Computed values

CaSiP2O8 (C2/c)
functional: GGA-PBEsol
onset of strong absorption (10 per μm): 7.173 eV
reflectance at 589 nm: 7.557 %
refractive index at 589 nm: 1.758
extinction coefficient at 589 nm: 0.000
refractive index at 193 nm: 2.075
extinction coefficient at 193 nm: 0.010

Li5AgO4 (C2/m)
functional: r²SCAN
onset of strong absorption (10 per μm): 2.323 eV
reflectance at 589 nm: 21.86 %
refractive index at 589 nm: 2.753
extinction coefficient at 589 nm: 0.078
refractive index at 193 nm: 1.476
extinction coefficient at 193 nm: 0.803

α-PbO2-type tin(IV) oxide, uniaxial strain ∥ [001]: +1.2%
functional: GGA-PBEsol
onset of strong absorption (10 per μm): 3.357 eV
reflectance at 589 nm: 15.54 %
refractive index at 589 nm: 2.284
extinction coefficient at 589 nm: 0.178
refractive index at 193 nm: 2.260
extinction coefficient at 193 nm: 0.758
observed: unstrained SnO2 (P42/mnm): refractive index = 1.997 (at 589 nm)

ordered AgIn0.5Al0.5S0.5Se1.5 (P1)
functional: r²SCAN
onset of strong absorption (10 per μm): 2.524 eV
reflectance at 589 nm: 23.76 %
refractive index at 589 nm: 2.883
extinction coefficient at 589 nm: 0.219
refractive index at 193 nm: 2.247
extinction coefficient at 193 nm: 1.709

InGa6P4Sb3 (Cm), +1.5% uniaxial strain along [010]
functional: mTASK
onset of strong absorption (10 per μm): 2.411 eV
reflectance at 589 nm: 31.56 %
refractive index at 589 nm: 3.545
extinction coefficient at 589 nm: 0.248
refractive index at 193 nm: 1.765
extinction coefficient at 193 nm: 2.689

ZnGa2S2TeSe (P1), +0.8% uniaxial strain along [001]
functional: RS-DDH
onset of strong absorption (10 per μm): 3.162 eV
reflectance at 589 nm: 22.32 %
refractive index at 589 nm: 2.791
extinction coefficient at 589 nm: 0.000
refractive index at 193 nm: 2.459
extinction coefficient at 193 nm: 2.104

Lu2NbVO8 (C2)
functional: HSE06
onset of strong absorption (10 per μm): 4.602 eV
reflectance at 589 nm: 15.56 %
refractive index at 589 nm: 2.303
extinction coefficient at 589 nm: 0.000
refractive index at 193 nm: 2.845
extinction coefficient at 193 nm: 1.033

MoSe2 (molybdenum(IV) selenide) (P-6m2), under an applied pressure of 0.5 GPa
functional: HSE06+D3
onset of strong absorption (10 per μm): 2.127 eV
reflectance at 589 nm: 37.75 %
refractive index at 589 nm: 4.147
extinction coefficient at 589 nm: 0.394
refractive index at 193 nm: 2.192
extinction coefficient at 193 nm: 2.315
observed: MoSe2 (2H, P63/mmc) at ambient pressure: refractive index = 4.83 (at 750 nm, Kramers-Kronig reflectivity)

NaLi2AcP2 (P-3m1), -0.8% uniaxial strain along [0001]
functional: HSE12
onset of strong absorption (10 per μm): 2.316 eV
reflectance at 589 nm: 30.27 %
refractive index at 589 nm: 3.443
extinction coefficient at 589 nm: 0.088
refractive index at 193 nm: 2.221
extinction coefficient at 193 nm: 2.439

CdSnO3 (R-3c), -1% biaxial strain in the (0001) plane
functional: HSE06
onset of strong absorption (10 per μm): 4.034 eV
reflectance at 589 nm: 11.45 %
refractive index at 589 nm: 2.023
extinction coefficient at 589 nm: 0.000
refractive index at 193 nm: 2.186
extinction coefficient at 193 nm: 0.429

KNaPo (P4/nmm)
functional: WC
onset of strong absorption (10 per μm): 2.437 eV
reflectance at 589 nm: 21.75 %
refractive index at 589 nm: 2.702
extinction coefficient at 589 nm: 0.329
refractive index at 193 nm: 0.789
extinction coefficient at 193 nm: 1.469

CdSO4 (anhydrous cadmium sulfate) (C2/c)
functional: HSE06
onset of strong absorption (10 per μm): 6.807 eV
reflectance at 589 nm: 6.352 %
refractive index at 589 nm: 1.674
extinction coefficient at 589 nm: 0.000
refractive index at 193 nm: 1.995
extinction coefficient at 193 nm: 0.044

Sr2SnO4 (Fddd)
functional: HSE06
onset of strong absorption (10 per μm): 4.909 eV
reflectance at 589 nm: 8.187 %
refractive index at 589 nm: 1.802
extinction coefficient at 589 nm: 0.000
refractive index at 193 nm: 2.044
extinction coefficient at 193 nm: 0.564

AgAl3In2Se8 (P-4)
functional: r²SCAN
onset of strong absorption (10 per μm): 2.920 eV
reflectance at 589 nm: 21.73 %
refractive index at 589 nm: 2.738
extinction coefficient at 589 nm: 0.147
refractive index at 193 nm: 2.338
extinction coefficient at 193 nm: 1.871

Tl6WO12 (R-3), shear strain of +4.5% between the [11-20] and [0001] directions
functional: r²SCAN
onset of strong absorption (10 per μm): 2.372 eV
reflectance at 589 nm: 24.09 %
refractive index at 589 nm: 2.888
extinction coefficient at 589 nm: 0.320
refractive index at 193 nm: 1.546
extinction coefficient at 193 nm: 0.932

Sn3PbO8 (Pm), +2% equibiaxial strain in (001)
functional: revTPSS
onset of strong absorption (10 per μm): 2.121 eV
reflectance at 589 nm: 20.43 %
refractive index at 589 nm: 2.552
extinction coefficient at 589 nm: 0.460
refractive index at 193 nm: 2.095
extinction coefficient at 193 nm: 0.528

HfGeO4 (hafnium germanate) (Cmmm), -2.4% equibiaxial strain in (100)
functional: HSE06
onset of strong absorption (10 per μm): 6.698 eV
reflectance at 589 nm: 10.36 %
refractive index at 589 nm: 1.949
extinction coefficient at 589 nm: 0.000
refractive index at 193 nm: 2.299
extinction coefficient at 193 nm: 0.115

ordered In0.5Ga0.5Cl3 (C2)
functional: HSE06+D3
onset of strong absorption (10 per μm): 5.640 eV
reflectance at 589 nm: 8.441 %
refractive index at 589 nm: 1.819
extinction coefficient at 589 nm: 0.000
refractive index at 193 nm: 2.091
extinction coefficient at 193 nm: 0.516

O3-NaScO2 (R-3m)
functional: TASK
onset of strong absorption (10 per μm): 5.965 eV
reflectance at 589 nm: 8.343 %
refractive index at 589 nm: 1.812
extinction coefficient at 589 nm: 0.000
refractive index at 193 nm: 2.330
extinction coefficient at 193 nm: 1.165

K2AuCuTe2 (C2/m)
functional: PBE0-1/3
onset of strong absorption (10 per μm): 3.534 eV
reflectance at 589 nm: 15.81 %
refractive index at 589 nm: 2.320
extinction coefficient at 589 nm: 0.000
refractive index at 193 nm: 2.006
extinction coefficient at 193 nm: 1.356

Cd2SnO4 (Fddd)
functional: GGA-PBEsol
onset of strong absorption (10 per μm): 2.175 eV
reflectance at 589 nm: 17.51 %
refractive index at 589 nm: 2.336
extinction coefficient at 589 nm: 0.447
refractive index at 193 nm: 2.093
extinction coefficient at 193 nm: 1.032

K2HfBr5I (I4mm)
functional: r²SCAN+rVV10
onset of strong absorption (10 per μm): 3.370 eV
reflectance at 589 nm: 12.29 %
refractive index at 589 nm: 2.080
extinction coefficient at 589 nm: 0.000
refractive index at 193 nm: 2.036
extinction coefficient at 193 nm: 0.551

In3GaAl2Sb5P (Cm), with the lattice vectors of In3GaAl2As5P
functional: r²SCAN
onset of strong absorption (10 per μm): 2.510 eV
reflectance at 589 nm: 35.76 %
refractive index at 589 nm: 3.970
extinction coefficient at 589 nm: 0.145
refractive index at 193 nm: 1.137
extinction coefficient at 193 nm: 2.726

InAl5P2As4 (P3m1), (0001) biaxial strain, ε∥ = -1.5%, ε⊥ = 0
functional: r²SCAN
onset of strong absorption (10 per μm): 3.115 eV
reflectance at 589 nm: 27.98 %
refractive index at 589 nm: 3.244
extinction coefficient at 589 nm: 0.062
refractive index at 193 nm: 1.574
extinction coefficient at 193 nm: 2.861

Ga6TeSe2S3 (P3m1)
functional: r²SCAN+D3(BJ)
onset of strong absorption (10 per μm): 3.115 eV
reflectance at 589 nm: 25.02 %
refractive index at 589 nm: 3.000
extinction coefficient at 589 nm: 0.056
refractive index at 193 nm: 1.851
extinction coefficient at 193 nm: 2.345

ZnSeO4 (I41/a), -0.75% uniaxial strain along [100]
functional: r²SCAN+D3(BJ)
onset of strong absorption (10 per μm): 4.409 eV
reflectance at 589 nm: 10.97 %
refractive index at 589 nm: 1.991
extinction coefficient at 589 nm: 0.000
refractive index at 193 nm: 1.986
extinction coefficient at 193 nm: 0.557

Mg2PbO4 (C2/m)
functional: HSE06
onset of strong absorption (10 per μm): 3.636 eV
reflectance at 589 nm: 11.72 %
refractive index at 589 nm: 2.041
extinction coefficient at 589 nm: 0.000
refractive index at 193 nm: 1.868
extinction coefficient at 193 nm: 0.561

Li2CdSiS2Se2 (Cc)
functional: HSE06
onset of strong absorption (10 per μm): 4.114 eV
reflectance at 589 nm: 15.45 %
refractive index at 589 nm: 2.295
extinction coefficient at 589 nm: 0.000
refractive index at 193 nm: 2.358
extinction coefficient at 193 nm: 1.302

SrPbZn2O2S2 (P3m1)
functional: r²SCAN+rVV10
onset of strong absorption (10 per μm): 3.382 eV
reflectance at 589 nm: 19.40 %
refractive index at 589 nm: 2.574
extinction coefficient at 589 nm: 0.000
refractive index at 193 nm: 2.279
extinction coefficient at 193 nm: 1.361

hexagonal calcium dihydride, input structure: Cmcm, No. 63
functional: LDA
onset of strong absorption (10 per μm): 2.216 eV
reflectance at 589 nm: 25.15 %
refractive index at 589 nm: 2.966
extinction coefficient at 589 nm: 0.348
refractive index at 193 nm: 1.078
extinction coefficient at 193 nm: 1.478

Zr2SOH2Br2 (Pm), +3.6% shear strain between [100] and [010]
functional: DD-r²SCANH
onset of strong absorption (10 per μm): 3.973 eV
reflectance at 589 nm: 18.05 %
refractive index at 589 nm: 2.477
extinction coefficient at 589 nm: 0.000
refractive index at 193 nm: 2.696
extinction coefficient at 193 nm: 1.550

K2H4CoSe2O10 (P-1), with the lattice vectors of K2H4CoS2O10
functional: GGA-PBEsol
onset of strong absorption (10 per μm): 4.601 eV
reflectance at 589 nm: 11.51 %
refractive index at 589 nm: 2.015
extinction coefficient at 589 nm: 0.132
refractive index at 193 nm: 1.723
extinction coefficient at 193 nm: 0.579